Calculated properties

With PET-OMAD-S (machine-learned potential), we obtain for hexagonal Zr2N2Te [P63/mmc] an elastic stiffness c44 of 74.43 GPa, a ν_VRH of 0.288, an isotropic aggregate VP of 5.740 km/s, a S-wave velocity of the polycrystalline material of 3.133 km/s and a θD from the mean sound velocity of 410.0 K.

With hybrid DFT (HSE06), we obtain for tetragonal LiIn5S4Se4 [P-42m] an E_f of -0.75 eV per atom.

Calculations on a substitutional scandium impurity at the tungsten site (Sc_W) (next to 6 S) in trigonal W2Mo2S5Te3 [P3m1] (1 out of 6) with hybrid DFT (HSE06) yield a calculated electronic gap between occupied and empty levels of 0.000 eV.

With mBEEF, we obtain for a substitutional zinc impurity at the zirconium site (Zn_Zr) in AlB2-type ZrB2 (1 out of 8) an electronic density of states near the Fermi level (within about 0.4 eV) of 0.125 states/eV per atom.